First-principles data

Ni2AlO4 in I4_1/amd, #141, Al-site Co, 1 of 4 replaced by DFT-PBEsol → near-Fermi-level density of states (DOS, window half-width ≈ 0.4 eV) 0.591 states/eV per atom, spin polarization near the Fermi level 62.17 %, cell spin magnetic moment 14 μB, largest local magnetic moment (spin contribution) 1.881 μB
Hf2Ta2TeSe in Imma by MACE-MPA-0 (machine-learned potential) (remark: doubtful: it includes the strain energy of another functional's geometry) → formation energy referenced to the P4/nmm phases of HfTaSe and HfTaTe -2.241 meV/atom
Sc4Rh2NiGa(10-10) surface in R-3m, #166, 5.2 Å thick film by DFT-HSE06 → near-Fermi-level density of states (DOS, window half-width ≈ 0.2 eV) 0.491 states/eV per atom
MgY2HfO6(0 1 0) surface in P2_1/c, #14, 5.7 Å thick film by DFT-PBEsol → surface energy 1.4 J m⁻²
Ti5Co in P6_3/mmc, #194, neutral Ti vacancy (12-fold site), 36-atom host supercell by DFT-r2SCAN → mean outward NN displacement Δr around the defect -0.230 Å, max. displacement of host atoms 1.426 Å
CoPt3(1 1 1) surface in Pm-3m, #221, 8.8 Å thick film by optB88-vdW → WF 5.4 eV
Ni12AgSn3 in P4/mmm, #123 by DFT-PBEsol → E_form -0.1 eV/atom
HfPo(11-20) surface in P6_3/mmc, #194, 7.4 Å thick film by DFT-r2SCAN → mean nearest-neighbor separation 2.873 Å, film thickness t from the outermost nuclear positions 6.297 Å, smallest interatomic separation 2.790 Å
LaNi2In(11-20) surface in R-3m, #166, 11.1 Å thick film by DFT-r2SCAN → mean nearest-neighbor separation 2.574 Å, film thickness t from the outermost nuclear positions 9.228 Å, smallest interatomic separation 2.491 Å
hexagonal Ti3Sn, Sn-site Li, 1 of 6 replaced by r2SCAN+D3(BJ)+SOC → ΔE_sub 2.6 eV
LiTbSe2 in R-3m, #166 by HISS → net magnetic moment μ 1.5 μB/atom
AmCl3 in P63/m, (0001) surface, 8.2 Å film by DFT-r2SCAN → conduction band minimum below the vacuum level 6.1 eV
Mg3Y3Au2Ga in P-62m, neutral Ga interstitial, 27-atom cell, from the pure elements by DFT-HSE06 (remark: doubtful: it includes the strain energy of another functional's geometry) → energy of formation 1.2 eV
keatite (SiO2) in P4_32_12, #96, Si-site Al (site 1 of 2), 1 of 12 replaced by DFT-r2SCAN → cell spin magnetic moment 1 μB, largest local magnetic moment (spin contribution) 0.149 μB
ordered Hg0.5Zn0.5Se(0 1 0) surface in Cm, #8, 10.3 Å thick film by DFT-HSE06 → conduction band minimum below the vacuum level 4.3 eV
ZrSnS2Se2 in C2/m, #12, Sn-site Pt, 1 of 6 replaced by DFT (LDA) → calculated highest occupied to lowest unoccupied eigenvalue gap 0.000 eV
Zn2SiO4 in I-42d, Mo substituting for Si, 1 in 6 by DD-r2SCANH → calculated highest occupied to lowest unoccupied eigenvalue gap 3.195 eV, cell spin magnetic moment 2 μB, largest local magnetic moment (spin contribution) 1.167 μB
Sc2Ni6Si(1 1 0) surface in C2/m, #12, 8.6 Å thick film by DFT-r2SCAN → surface energy 2.2 J m⁻²
Co2NiSi3 in P-3m1, #164 by DFT-PBEsol → calculated bandgap energy 0.0 eV
Cu6Zn in R-3, #148, Zn-site Li, 1 of 4 replaced by BEEF-vdW (remark: doubtful: it includes the strain energy of another functional's geometry) → ΔE_sub 0.0 eV
TiTaWAl(1 1 0) surface in P4mm, #99, 4.6 Å thick film by DFT-r2SCAN → WF 4.9 eV
YRhAu2 in P4/mmm by MVS → near-Fermi-level density of states (DOS, window half-width ≈ 0.4 eV) 0.200 states/eV per atom
LaCo2Ga5 in Immm, #71 by PET-OMat-S (machine-learned potential) → E_form -0.4 eV/atom
ordered Cd0.125Hg0.5Zn0.375S in P3m1, #156, Zn-site Mg (site 3 of 3), 1 of 9 replaced by PET-OMAD-S (machine-learned potential) → ΔE_sub -1.4 eV